First-principles data

formula & symmetry & case & method & HSE06 minimum band offset relative to rutile TiO2 [eV] & HSE06 hole injection barrier from rutile TiO2 [eV] & electron barrier height Φ_e from rutile-phase TiO2 at the lowest-energy face calculated with HSE06 [eV] \\
\hline
Nb(S2)(P2S6) & Cmce & (001) surface plane & band alignment (HSE06, as a correction to r2SCAN+rVV10) & -2.33 & -2.33 & 1.19 \\